Calculated properties

crystal; space group; case; functional; computed band-gap energy [eV]
LiCu₂VSe₃S; Cm, monoclinic; -; DD-r²SCANH; 2.2
Ba₂YSbO₆; R3̄, rhombohedral; -; HSE06; 5.7
Hf₆PtAl₂; P6̄2m, hexagonal; under biaxial strain of -3% in the (112̄0) plane, other dimensions fixed; r2SCAN; 0.0
cesium hexachloroantimonate(V) (CsSbCl₆); R3̄, rhombohedral; -2.4% (0001) biaxial strain; HSE06; 3.4